Relaxed structures from a DFT study of these cases:
- C on O's site with added H near the interface of amorphous HfO2 on amorphous InGaZn4O7
- C on O's site near the interface of amorphous HfO2 on amorphous InGaZn4O7

They can include metastable forms and reference structures, such as a clean host or a free molecule. Learned potentials proposed many of the starting structures, and made any amorphous part.

A periodic cell (Ga11Hf40In11O157Zn44), relaxed in r2SCAN:
263
Lattice="11 0 0 0 11 0 0 0 26.5684" pbc="T T T"
O 4.363 8.492 0.141
O 10.923 7.03 0.466
O 2.95 6.354 0.608
O 9.688 9.399 0.792
In 1.415 2.406 0.931
O 6.681 8.887 0.991
Zn 0.101 10.704 1.048
Zn 7.289 7.036 1.061
O 6.116 5.484 1.282
O 1.852 9.878 1.257
O 1.192 4.398 1.44
Zn 2.812 8.249 1.421
Zn 5.814 1.713 1.518
O 5.103 10.899 1.534
In 7.968 10.388 1.607
O 10.784 1.444 2.026
Zn 4.357 5.884 2.006
Zn 10.139 7.815 2.128
Zn 3.242 10.937 2.172
O 7.712 1.335 2.252
O 2.523 1.706 2.555
O 5.225 3.188 2.568
O 8.815 3.99 2.552
Zn 6.824 4.216 2.648
Zn 5.457 9.039 2.625
O 8.383 7.15 2.701
Ga 9.215 2.232 2.776
O 4.11 7.705 2.861
Zn 1.371 5.079 3.205
O 3.342 5.322 3.616
O 0.048 6.469 3.575
O 6.995 9.866 3.607
Zn 0.869 1.68 3.827
In 3.628 3.096 3.834
O 10.16 9.102 3.867
In 8.973 5.56 3.994
O 3.92 10.455 3.994
Zn 5.723 0.157 4.431
O 1.57 3.427 4.389
Zn 8.161 8.545 4.405
O 9.834 1.733 4.518
O 7.036 4.656 4.556
Ga 3.452 6.957 4.609
Ga 0.3 7.894 4.749
O 2.091 8.317 4.672
Zn 10.046 10.797 4.848
O 4.913 1.936 5.12
Ga 2.677 9.999 5.236
O 1.143 0.21 5.303
Zn 6.327 3.184 5.542
O 8.101 7.007 5.561
O 4.929 7.3 5.635
O 9.97 4.805 5.724
Zn 6.355 6.016 5.833
Zn 0.959 4.536 5.873
Zn 9.456 2.943 6.116
O 2.285 5.924 6.259
O 8.984 10.156 6.325
O 6.052 10.736 6.385
O 10.908 7.761 6.528
Zn 5.366 8.883 6.652
Zn 4.531 1.042 6.829
O 7.729 2.226 6.801
Ga 0.969 1.228 6.919
O 5.424 4.492 6.901
O 3.495 9.718 6.879
Ga 7.728 0.311 6.997
O 0.316 2.935 7.008
In 9.354 6.347 7.141
Zn 3.706 5.188 7.427
O 2.688 1.096 7.576
Zn 1.602 7.201 7.707
Zn 10.379 9.367 7.652
O 10.816 0.332 8.061
O 7.883 5.13 8.146
O 6.307 8.119 8.237
In 6.556 3.434 8.436
Ga 2.61 10.316 8.507
O 5.133 1.838 8.573
Zn 0.781 3.991 8.623
O 10.954 5.737 8.595
O 1.33 8.952 8.608
O 7.605 0.029 8.838
O 2.703 4.056 8.848
O 3.357 6.79 8.802
O 9.264 7.881 8.848
Zn 3.218 2.218 9.272
Zn 4.589 8.182 9.272
Zn 5.643 0.257 9.536
In 6.745 6.236 9.458
In 7.654 9.106 9.74
O 4.104 10.026 9.683
Ga 0.099 0.582 9.898
O 2.004 0.552 9.989
O 5.293 4.8 10.028
Ga 10.013 6.511 10.01
O 0.415 2.601 10.123
O 10.224 3.379 10.37
In 3.262 5.45 10.412
Zn 7.881 1.222 10.501
O 7.202 3.002 10.579
O 6.107 7.822 10.713
In 0.279 9.093 10.718
O 8.434 5.964 10.925
O 9.636 0.784 11.123
O 3.783 2.146 11.239
O 0.302 7.024 11.226
O 6.588 10.9 11.23
Zn 5.409 3.297 11.411
O 8.784 8.772 11.481
In 3.418 10.999 11.626
Zn 8.235 4.192 11.729
O 10.18 3.684 11.793
O 2.081 4.717 12.02
O 3.801 6.755 12.12
Zn 2.265 2.796 12.306
Ga 5.342 7.786 12.348
O 1.754 9.845 12.253
Zn 8.324 7.241 12.527
Zn 8.951 10.357 12.463
Zn 10.228 1.877 12.595
O 4.479 9.336 12.745
Zn 0.62 5.879 12.835
Zn 2.698 8.261 12.75
Zn 5.988 10.86 13.093
O 5.05 4.138 13.161
O 0.931 1.685 13.433
Zn 3.388 5.24 13.492
O 4.018 0.697 13.641
O 6.394 1.841 13.649
O 6.495 7.051 13.596
O 8.095 4.105 13.728
O 8.949 0.941 13.774
O 9.649 6.538 13.758
Zn 0.963 10.696 13.838
O 1.534 7.482 14.044
O 7.18 9.591 14.045
O 10.188 9.828 14.023
Zn 6.36 5.102 14.16
O 2.851 3.189 14.267
Ga 7.984 2.355 14.452
O 0.354 4.764 14.511
Zn 10.66 8.048 14.461
Hf 4.717 2.447 14.556
Hf 1.002 2.977 15.116
Hf 9.439 5.122 15.221
Zn 3.926 10.552 15.247
O 3.287 5.991 15.274
Hf 8.603 10.441 15.336
O 1.986 10.154 15.424
O 9.68 3.062 15.485
Hf 6.741 8.029 15.52
O 7.484 5.848 15.667
O 5.288 4.074 15.921
Hf 2.432 7.819 15.917
O 8.728 8.284 15.922
O 4.376 8.701 15.853
O 7.758 1.343 16.1
O 4.856 1.155 16.172
O 0.454 8.211 16.338
O 0.518 1.567 16.487
O 6.854 9.892 16.559
O 2.099 3.555 16.757
O 9.854 10.718 16.834
Hf 3.582 4.843 16.905
O 9.869 5.883 17.089
O 5.816 7.061 17.091
Hf 1.099 10.587 17.249
Hf 9.448 1.976 17.327
Hf 6.695 5.118 17.443
Hf 6.234 0.555 17.481
Hf 9.979 7.841 17.584
O 8.077 3.708 17.719
O 3.105 6.646 17.68
O 2.548 9.055 17.782
Hf 4.461 8.242 18.066
O 2.393 0.817 18.151
O 10.594 3.517 18.17
Hf 1.309 2.425 18.491
O 5.002 4.543 18.457
O 5.087 10.163 18.547
O 7.979 0.918 18.693
O 10.69 1.035 18.737
O 8.539 8.78 18.723
O 0.043 9.41 18.687
O 7.785 6.143 18.796
Hf 9.44 4.914 19.142
O 5.474 1.754 19.189
O 2.491 4.034 19.19
O 0.403 6.909 19.241
Hf 9.461 10.593 19.548
O 5.57 7.636 19.738
Hf 4.359 3.398 20.061
Hf 1.725 5.65 20.236
Hf 4.443 0.023 20.27
O 8.718 3.464 20.344
Hf 7.687 7.738 20.254
Hf 1.17 8.779 20.252
O 2.53 10.308 20.425
Hf 7.285 1.964 20.599
O 1.019 2.117 20.575
O 10.938 4.677 20.646
O 2.761 7.488 20.584
O 8.982 6.378 20.935
O 9.081 1.028 21.02
O 3.575 1.687 21.067
O 6.031 3.586 21.094
O 8.702 9.366 21.088
O 0.092 10.387 21.055
O 6.283 0.291 21.201
O 3.634 5.042 21.213
Hf 10.309 2.661 21.462
Hf 4.688 7.396 21.588
O 4.602 9.507 21.745
Hf 1.761 0.648 21.847
O 0.087 8.002 21.957
O 6.707 8.157 22.109
O 1.381 5.865 22.302
Hf 10.145 5.918 22.524
O 5.866 5.955 22.497
O 7.516 2.366 22.691
Hf 9.872 9.849 22.72
O 10.974 1.155 22.865
Hf 6.27 10.103 22.852
O 1.765 3.244 23.015
O 1.861 9.697 23.012
O 10.237 3.896 23.053
Hf 6.519 4.111 23.085
Hf 2.983 4.674 23.146
O 3.589 7.191 23.301
Hf 1.577 7.706 23.41
O 8.255 5.419 23.497
O 8.164 10.732 23.458
O 8.943 8.094 23.609
O 4.627 3.483 23.671
O 2.397 0.972 23.819
Hf 7.118 7.115 23.99
O 5.641 0.551 24.171
O 10.986 6.67 24.412
Hf 0.583 2.372 24.502
O 5.909 8.794 24.516
Hf 7.735 1.389 24.646
O 10.82 9.594 24.605
O 2.476 5.611 24.843
Hf 4.031 1.879 24.922
Zn 9.163 4.025 24.852
O 9.552 1.957 24.955
O 7.244 3.48 25.009
Hf 1.879 10.354 25.045
O 5.623 5.966 25.1
O 2.175 8.322 25.255
Hf 3.943 7.06 25.441
O 10.97 4.038 25.635
Hf 9.868 8.057 25.573
O 2.396 2.851 25.688
O 8.118 7.123 25.837
O 3.675 10.993 25.79
O 0.791 0.819 26.018
O 7.29 0.2 26.24
Hf 5.507 10.079 26.182
Zn 5.951 4.325 26.279
O 5.192 2.504 26.379
Hf 1.092 5.555 26.38

A periodic cell (Ga11Hf40In11O157Zn44), relaxed in r2SCAN:
263
Lattice="11 0 0 0 11 0 0 0 26.5684" pbc="T T T"
O 4.382 8.515 0.239
O 10.954 7.053 0.516
O 2.958 6.413 0.665
O 9.72 9.422 0.824
In 1.406 2.446 0.893
O 6.727 8.891 1.013
Zn 7.324 7.03 1.081
Zn 0.156 10.707 1.053
O 6.131 5.473 1.304
Zn 5.888 1.722 1.543
O 1.24 4.427 1.466
Zn 2.835 8.268 1.52
O 1.848 9.875 1.48
In 7.998 10.405 1.614
O 5.142 10.913 1.576
O 10.813 1.485 2.046
Zn 4.399 5.955 2.02
Zn 10.121 7.835 2.158
Zn 3.284 10.971 2.206
O 7.801 1.354 2.256
O 2.584 1.773 2.497
Zn 5.51 9.037 2.622
O 8.857 4.051 2.674
Zn 6.889 4.319 2.694
O 8.399 7.144 2.714
Ga 9.255 2.292 2.817
O 5.411 3.12 2.755
O 4.192 7.709 2.964
Zn 1.419 5.132 3.213
O 3.407 5.324 3.611
O 0.062 6.476 3.649
O 6.992 9.926 3.634
Zn 0.923 1.748 3.751
In 3.654 3.13 3.789
O 10.171 9.147 3.899
O 3.909 10.479 4.048
In 8.97 5.661 4.112
O 1.616 3.462 4.386
Zn 5.684 0.12 4.489
O 9.877 1.821 4.56
O 7.023 4.788 4.629
O 2.125 8.336 4.594
Zn 8.163 8.751 4.61
Ga 3.479 6.939 4.696
Ga 0.343 7.943 4.753
Zn 10.061 10.893 4.762
O 4.868 1.915 5.13
O 1.185 0.243 5.152
Ga 2.667 9.98 5.254
Zn 6.238 3.239 5.379
O 8.155 7.139 5.615
O 4.913 7.287 5.837
Zn 0.927 4.619 5.854
O 9.922 4.897 5.874
O 2.251 6.025 6.104
Zn 6.418 6.045 6.056
O 8.78 10.308 6.113
Zn 9.444 2.997 6.239
O 10.979 7.961 6.547
O 5.898 10.688 6.488
Ga 1.027 1.293 6.694
O 7.603 2.303 6.699
O 5.19 4.399 6.799
Zn 4.491 1.103 6.852
O 0.41 2.981 6.889
Ga 7.573 0.404 6.976
Zn 5.132 8.855 6.951
O 3.226 9.634 6.997
In 9.333 6.539 7.279
Zn 3.575 5.307 7.36
O 2.656 1.14 7.532
Zn 10.1 9.511 7.469
O 10.897 0.278 7.764
Zn 1.486 7.378 7.762
O 7.512 5.45 7.881
In 6.376 3.52 8.301
O 0.024 5.927 8.479
O 5.012 1.864 8.593
O 9.095 8.268 8.58
Ga 2.435 10.514 8.607
Zn 0.496 3.911 8.692
O 3.193 6.937 8.655
O 5.992 8.261 8.747
O 7.586 0.142 8.802
O 2.506 4.214 8.791
O 1.219 9.142 8.976
O 9.842 2.664 9.077
Zn 3.139 2.416 9.17
Ga 10.806 1.157 9.409
Zn 5.571 0.332 9.641
In 6.768 6.336 9.596
Zn 4.178 8.383 9.58
In 7.68 9.219 9.796
O 3.888 10.316 9.804
O 1.629 1.025 9.905
O 5.222 4.967 9.933
O 7.031 2.993 10.209
In 3.225 5.62 10.295
Ga 10.643 5.995 10.291
Zn 8.003 1.259 10.48
Zn 9.039 3.761 10.554
O 8.786 5.734 10.567
O 0.182 4.266 10.738
In 0.126 9.2 10.744
O 10.103 0.16 10.803
O 3.484 2.627 11.156
O 6.777 10.74 11.163
Zn 5.398 3.427 11.266
O 0.52 7.189 11.336
O 4.006 7.414 11.342
O 6.858 7.554 11.315
O 9.148 8.752 11.325
Zn 1.592 3.497 11.809
In 2.679 0.808 11.862
O 8.937 2.378 11.878
Zn 8.601 7.004 12.132
O 1.596 10.025 12.124
O 2.389 5.223 12.171
Zn 10.429 1.264 12.466
Ga 5.477 7.843 12.491
Zn 2.857 8.533 12.456
Zn 8.666 9.993 12.663
Zn 5.951 10.736 12.981
O 1.062 2.058 13.086
O 5.181 4.026 13.097
Zn 0.878 6.237 13.109
O 4.586 9.353 13.075
O 6.329 1.61 13.395
Ga 8.032 2.272 13.505
O 3.779 0.832 13.642
Zn 3.619 5.067 13.606
O 9.539 6.405 13.671
O 8.98 0.705 13.787
O 1.762 7.857 13.922
O 5.942 6.891 13.966
O 7.249 9.407 13.966
O 10.121 9.579 14.012
Zn 0.978 9.853 13.995
O 8.066 3.981 14.072
Zn 6.437 5.019 14.235
Hf 4.805 2.38 14.529
O 0.415 4.852 14.477
O 3.044 3.375 14.694
Zn 10.214 7.834 14.708
Hf 1.068 3.018 15.101
Zn 4 10.452 15.117
Hf 9.438 4.976 15.243
O 3.276 6.064 15.185
Hf 8.557 10.385 15.42
O 2.073 10.067 15.533
O 9.982 3.062 15.599
Hf 6.679 7.889 15.627
O 7.558 5.868 15.785
O 5.383 4.056 15.867
Hf 2.474 7.825 15.924
O 8.744 8.223 16.041
O 4.421 8.684 16.01
O 4.937 1.049 16.078
O 7.802 1.197 16.173
O 0.459 7.921 16.256
O 0.754 1.549 16.463
O 6.85 9.807 16.547
Hf 3.554 4.786 16.724
O 10.021 10.735 16.659
O 1.863 3.784 16.901
Hf 9.508 1.874 17.224
O 9.86 5.745 17.209
O 5.799 6.959 17.194
Hf 1.189 10.636 17.342
Hf 6.285 0.5 17.466
Hf 6.678 5.001 17.453
O 3.126 6.563 17.614
Hf 10.075 7.692 17.664
O 8.059 3.598 17.757
O 2.504 8.979 17.915
Hf 4.437 8.16 18.143
O 2.502 0.851 18.253
O 10.501 3.339 18.363
O 4.903 4.412 18.372
Hf 1.314 2.433 18.51
O 0.06 9.356 18.643
O 5.126 10.087 18.575
O 8.01 0.793 18.746
O 10.786 0.883 18.652
O 8.605 8.666 18.756
O 7.698 6.002 18.902
O 5.512 1.692 19.191
Hf 9.379 4.817 19.192
O 0.46 6.881 19.267
O 2.449 3.929 19.387
Hf 9.498 10.525 19.569
O 5.601 7.579 19.792
Hf 4.366 3.345 20.051
Hf 1.235 8.74 20.191
Hf 1.743 5.6 20.298
Hf 7.693 7.671 20.27
Hf 4.47 10.984 20.264
O 2.56 10.268 20.437
O 8.669 3.454 20.492
Hf 7.31 1.888 20.58
O 0.971 2.045 20.594
O 2.814 7.447 20.563
O 10.923 4.67 20.718
O 9.131 0.986 21.015
O 9.001 6.35 20.977
O 0.114 10.311 21.047
O 3.581 1.644 21.069
O 6.031 3.498 21.116
O 8.689 9.329 21.112
O 3.707 5.065 21.242
O 6.274 0.279 21.269
Hf 10.303 2.631 21.503
Hf 4.71 7.318 21.611
O 4.628 9.453 21.75
Hf 1.783 0.62 21.83
O 0.119 7.953 21.98
O 6.725 8.1 22.168
O 1.429 5.849 22.352
Hf 10.178 5.893 22.545
O 5.891 5.89 22.567
O 7.572 2.287 22.717
Hf 9.89 9.77 22.711
O 0.014 1.131 22.893
Hf 6.263 10.048 22.878
O 1.842 3.27 23.029
O 1.874 9.688 23.013
O 10.31 3.854 23.132
Hf 6.579 4.032 23.076
Hf 3.075 4.688 23.187
O 3.611 7.181 23.331
Hf 1.601 7.697 23.433
O 8.289 5.365 23.537
O 8.182 10.65 23.493
O 8.994 8.012 23.621
O 4.687 3.453 23.713
O 2.449 0.975 23.808
Hf 7.136 7.059 24.019
O 5.659 0.497 24.239
Hf 0.626 2.402 24.476
O 0.047 6.645 24.481
Hf 7.796 1.338 24.644
O 5.881 8.744 24.571
O 10.845 9.565 24.617
Zn 9.189 3.986 24.899
O 2.551 5.61 24.905
Hf 4.063 1.864 24.956
O 9.595 1.937 24.985
O 7.256 3.425 25.032
Hf 1.889 10.371 25.003
O 5.638 5.984 25.178
O 2.222 8.357 25.272
Hf 3.979 7.112 25.482
Hf 9.9 8.039 25.597
O 2.422 2.849 25.676
O 0.006 4.018 25.71
O 3.667 10.985 25.836
O 8.151 7.108 25.866
O 0.828 0.811 26.04
Hf 5.519 10.088 26.202
O 7.302 0.209 26.279
Zn 5.956 4.317 26.27
Hf 1.122 5.584 26.393
O 5.161 2.525 26.463

A periodic cell (CGa11HHf40In11O156Zn44, charge +1), relaxed in r2SCAN:
264
Lattice="11 0 0 0 11 0 0 0 26.5684" pbc="T T T"
O 4.373 8.624 0.138
O 10.955 7.12 0.555
O 2.947 6.468 0.654
In 1.42 2.534 0.835
O 6.753 8.953 0.901
O 9.695 9.488 0.868
Zn 0.118 10.791 1.025
Zn 7.311 7.095 1.097
O 6.143 5.535 1.33
Zn 5.899 1.788 1.402
Zn 2.815 8.365 1.396
O 1.835 9.971 1.432
O 1.279 4.49 1.481
O 5.172 10.981 1.484
In 7.967 10.493 1.583
Zn 3.312 0.08 2.048
O 10.823 1.56 2.018
Zn 4.393 6.011 1.976
Zn 10.171 7.937 2.166
O 7.757 1.416 2.349
O 2.589 1.854 2.45
Zn 5.49 9.156 2.479
O 5.373 3.187 2.609
O 8.882 4.09 2.621
Zn 6.9 4.307 2.653
Ga 9.27 2.326 2.778
O 8.426 7.252 2.755
O 4.181 7.812 2.86
Zn 1.459 5.178 3.224
O 3.432 5.431 3.648
O 0.119 6.529 3.64
O 7.038 9.93 3.554
Zn 0.96 1.816 3.692
In 3.693 3.189 3.735
O 10.258 9.189 3.895
O 4.016 10.574 3.883
In 9.022 5.68 4.03
Zn 5.803 0.269 4.316
O 1.68 3.502 4.431
Zn 8.211 8.681 4.426
O 9.938 1.845 4.524
O 7.074 4.798 4.577
Ga 3.58 7.106 4.564
O 2.181 8.41 4.704
Ga 0.393 7.974 4.759
Zn 10.142 10.919 4.776
O 1.307 0.365 5.131
O 4.935 2.035 5.078
Ga 2.781 10.121 5.097
Zn 6.308 3.308 5.465
O 8.137 7.149 5.606
O 4.961 7.42 5.732
O 10 4.934 5.774
Zn 1.013 4.65 5.899
Zn 6.409 6.14 5.866
Zn 9.539 3.052 6.088
O 8.955 10.288 6.173
O 2.284 6.045 6.307
O 6.141 10.847 6.287
O 10.941 7.875 6.525
Zn 4.594 1.077 6.739
Ga 1.141 1.435 6.667
O 7.778 2.402 6.715
Zn 5.474 9.023 6.693
O 3.604 9.995 6.765
Ga 7.769 0.48 6.921
O 5.422 4.612 6.872
O 0.399 3.07 6.987
In 9.386 6.489 7.171
Zn 3.731 5.359 7.409
Zn 10.3 9.504 7.476
O 2.757 1.321 7.57
O 10.967 0.4 7.664
Zn 1.593 7.262 7.756
O 7.82 5.399 8.149
O 6.381 8.353 8.348
O 5.27 2.009 8.383
In 6.647 3.622 8.357
Ga 2.688 10.512 8.368
O 1.435 9.11 8.492
O 10.959 5.917 8.626
O 7.722 0.259 8.745
Zn 0.605 4.053 8.787
O 2.612 4.215 8.85
O 9.331 8.162 8.819
O 3.422 6.919 8.857
Zn 3.429 2.491 9.094
Ga 0.077 1.083 9.369
Zn 4.641 8.341 9.364
Zn 5.769 0.561 9.528
O 4.19 10.252 9.536
In 6.825 6.439 9.618
O 10.567 2.737 9.809
In 7.715 9.369 9.81
O 1.783 0.442 9.891
O 5.419 4.85 9.995
Ga 10.129 6.894 10.017
O 10.057 10.851 10.32
O 7.377 3.097 10.378
In 3.428 5.485 10.396
In 0.672 9.526 10.413
Zn 8.255 1.347 10.473
O 5.936 7.86 10.83
O 4.05 2.041 10.917
H 0.623 5.039 10.851
O 8.662 6.104 10.903
O 0.507 7.561 10.996
O 6.826 0.045 11.08
Zn 5.599 3.29 11.342
Zn 8.521 4.254 11.463
In 3.548 10.949 11.511
O 8.715 8.9 11.571
C 0.817 4.57 11.82
Zn 10.833 2.79 11.877
O 2.315 4.359 11.871
O 1.903 9.754 12.098
O 3.703 6.698 12.197
Zn 2.075 7.806 12.239
Zn 9.433 10.585 12.213
O 9.188 1.621 12.258
Zn 2.768 2.47 12.418
Zn 8.337 7.392 12.633
Ga 5.161 7.857 12.595
O 4.81 9.664 12.605
O 1.044 1.71 13.021
Zn 6.453 10.75 12.961
O 5.165 3.99 13.118
Zn 0.24 5.667 13.297
O 3.847 0.929 13.412
O 8.28 4.123 13.39
O 6.577 6.988 13.421
Zn 3.478 5.065 13.613
O 6.614 1.636 13.781
Ga 8.349 2.302 13.825
Zn 1.097 10.866 13.792
Zn 6.558 5.043 13.911
O 9.62 6.662 13.944
O 1.379 7.225 13.888
O 10.245 9.994 13.851
O 2.963 3.191 14.338
O 7.189 9.574 14.318
Zn 10.759 8.214 14.484
Zn 4.121 10.238 14.62
Hf 4.867 2.24 14.676
O 4.534 8.182 14.732
O 10.852 4.238 14.819
Hf 1.133 2.701 14.991
O 2.22 9.756 14.986
O 9.335 1.512 15.165
O 3.086 5.739 15.419
Hf 8.769 10.329 15.377
Hf 9.267 5.282 15.491
Hf 2.604 7.71 15.508
O 7.25 5.866 15.6
Hf 6.516 7.832 15.557
O 0.998 0.904 15.697
O 4.809 0.685 16.002
O 5.094 3.772 16.015
O 8.513 8.307 16.105
O 8.171 3.726 16.173
O 0.686 7.872 16.261
O 7.569 0.437 16.559
O 10.311 9.958 16.574
O 1.858 3.317 16.804
Hf 1.355 10.314 16.95
O 5.368 6.569 17.016
O 5.898 9.094 17.029
Hf 3.38 4.644 17.122
Hf 8.749 2.058 17.214
O 9.81 6.035 17.238
O 2.925 8.809 17.258
Hf 6.574 4.683 17.377
Hf 10.128 8.052 17.53
Hf 5.866 0.069 17.686
O 10.221 3.505 18.062
O 1.997 0.733 18.152
Hf 4.489 7.923 18.229
O 10.17 1.009 18.274
O 7.25 2.847 18.311
O 2.972 6.244 18.302
Hf 0.908 2.324 18.518
O 4.873 4.248 18.491
O 7.638 5.76 18.734
O 0.311 9.453 18.687
O 8.735 8.685 18.923
O 7.497 0.283 19.02
O 4.763 9.881 18.991
O 5.098 1.491 19.217
O 2.3 3.819 19.221
Hf 9.501 5.074 19.223
O 0.334 6.931 19.367
Hf 9.375 10.613 19.589
O 5.649 7.417 19.855
Hf 4.172 3.228 20.097
Hf 1.841 5.691 20.092
Hf 7.191 1.974 20.322
Hf 7.658 7.726 20.329
O 8.621 3.623 20.395
Hf 1.068 8.766 20.405
O 0.615 2.002 20.518
O 2.777 7.576 20.619
O 2.395 10.313 20.584
Hf 4.348 10.972 20.57
O 10.926 4.686 20.735
O 8.979 1.127 20.851
O 8.971 6.41 20.922
O 5.887 3.416 21.105
O 10.876 10.346 21.083
O 3.324 1.675 21.192
O 3.569 4.999 21.193
O 8.349 9.521 21.301
O 6.154 0.522 21.447
Hf 10.004 2.736 21.588
Hf 4.684 7.382 21.689
Hf 1.573 0.72 21.848
O 4.704 9.447 21.905
O 10.941 7.985 22.087
O 6.705 7.99 22.181
O 1.402 5.944 22.31
Hf 10.209 5.901 22.472
O 7.849 2.53 22.676
O 5.733 5.883 22.663
Hf 6.577 10.045 22.741
O 1.725 3.249 22.947
Hf 9.88 9.87 22.872
O 10.825 1.159 22.951
Hf 6.534 4.064 22.97
O 1.626 9.716 23.026
Hf 2.946 4.673 23.141
O 10.298 3.947 23.212
O 8.271 5.489 23.425
O 3.561 7.299 23.375
Hf 1.528 7.705 23.483
O 4.617 3.475 23.628
O 8.274 10.888 23.573
O 2.345 0.992 23.795
O 8.824 8.266 23.799
Hf 7.102 7.067 24.105
O 5.715 0.579 24.24
Hf 0.534 2.471 24.487
O 10.947 6.708 24.488
O 6.036 8.873 24.514
Hf 7.752 1.514 24.662
O 10.767 9.676 24.76
Hf 4.043 1.887 24.856
Zn 9.133 4.148 24.907
O 2.451 5.683 24.852
O 7.176 3.587 24.973
Hf 1.827 10.427 25.023
O 9.536 2.101 25.112
O 5.592 6.114 25.272
O 2.127 8.404 25.306
Hf 3.91 7.165 25.473
O 2.39 2.921 25.586
Hf 9.835 8.091 25.652
O 3.65 0.033 25.777
O 10.981 4.099 25.756
O 8.184 6.972 25.917
O 0.798 0.894 26.049
Hf 5.552 10.185 26.054
O 7.282 0.394 26.324
Zn 5.891 4.402 26.259
O 5.102 2.608 26.375
Hf 1.086 5.648 26.399
